{"formula": "TiAu₄", "sg": "#87", "xc": "r²SCAN-L", "electronic density of states near the Fermi level (within about 0.2 eV) [states/eV per atom]": 0.732}
{"formula": "Ag₄TiGeS₆", "sg": "#1", "xc": "optPBE-vdW", "ΔHf [eV atom⁻¹]": -0.5}
{"formula": "Y₃PtAl₃Si₂", "sg": "#189", "xc": "DFT (PBEsol)", "electronic density of states near the Fermi level (within about 0.2 eV) [states/eV per atom]": 0.393, "arithmetic mean of the Voigt and Reuss shear moduli [GPa]": 71.04, "Hill-averaged Young's modulus [GPa]": 174.5, "stiffness matrix element C11 [GPa]": 174.0, "stiffness matrix element C12 [GPa]": 67.78, "stiffness matrix element C13 [GPa]": 69.23}
{"formula": "SnHg₆S₃Te₄", "sg": "#8", "xc": "PET-MAD-S 1.6 (machine-learned potential)", "ΔHf [eV atom⁻¹]": -0.1}